DFT (LDA) predicts that cubic LaAlO3 in Pm-3m (-3% strain applied along the [111] axis) has a lowest optical phonon frequency at Γ (imaginary shown as negative) of 161.3 cm^-1.
rev-vdW-DF2 gives GeHfCSn in R3m a density of 7.592 g/cm3, a mean nearest-neighbour (NN) spacing of 2.320 Å, an a-axis length of 3.721 Å, a unit-cell edge length c of 20.89 Å and an average distance from the Hf site to its 3 nearest neighbors of 2.210 Å.
DFT-r2SCAN predicts that Tl3AsO3 in R3m has a heat of formation of -0.95 eV/atom.
WC predicts that La3PbC in Pm-3m has a DOS near E_F (about ±0.2 eV) of 0.535 states/eV per atom.
DFT-PBEsol predicts that ScTaO4 in P21 (biaxial ε_∥ = +3%, (100) plane) has a first-shell Ta bond distance (max.) of 2.216 Å and a strain component in the direction normal to (100) of -2.099 %.
DFT (LDA) predicts that HfTi7Si8 in Cm (-1.6% uniaxial strain along [010]) has a DOS near E_F (about ±0.4 eV) of 0.387 states/eV per atom, a ΔE vs. the undeformed cell of 2.828 meV per atom and a uniaxial stress σ (positive in tension) of -3.631 GPa.
DFT-PBEsol predicts that HfSnS2Se2 in C2 has an incompressibility of 12 GPa.
DFT-PBEsol predicts that elpasolite Cs2NaYF6 has a static dielectric constant κ of 9.0.
DFT-PBEsol gives a sheet of CoPS4 a valence band maximum below the vacuum level of 5.70 eV.
SevenNet-0 (machine-learned potential) predicts that SnSi3 in R3m has an arithmetic mean of the Voigt and Reuss shear moduli of 25.89 GPa, a VRH Young's modulus of 68.24 GPa, an elastic tensor component C11 of 104.9 GPa, an elastic tensor component C12 of 46.72 GPa, an elastic tensor component C13 of 40.75 GPa and an elastic tensor component C33 of 96.11 GPa.
DFT-PBE gives In2GaAs3 in P3m1 an elastic tensor component C44 of 24.85 GPa, a ν_VRH of 0.273, a H_V (empirical estimate) of 4.150 GPa, a polycrystalline longitudinal sound velocity of 4.100 km s⁻¹, a speed of sound (shear waves, polycrystal) of 2.292 km s⁻¹ and a Debye temperature from elastic constants of 251.0 K.
DFT (LDA) predicts that Mg2PbGeO4 in Cm (remark: doubtful: the cell isn't fully relaxed) has a heat of formation of -1.91 eV/atom.
HSE06@PBE predicts that Li4Cl3Br in Cmmm (-1% uniaxial strain along [100]) has a calculated VBM–CBM gap of 6.62 eV.
PET-MAD-S 1.6 (machine-learned potential) predicts that Ga3AlN4 in Cm (biaxial ε_∥ = +2%, (100) plane) has an atomic volume of 11.5 Å^3/atom.
PW91 predicts that Sc2GaAlO6 in P-6m2 has a heat of formation of -3.07 eV/atom.
MACE-MPA-0 (machine-learned potential) predicts that MoRu in P-6m2 (-2.4% biaxial strain in the (0001) plane) has a lowest optical phonon frequency at Γ (imaginary shown as negative) of 125.3 cm^-1.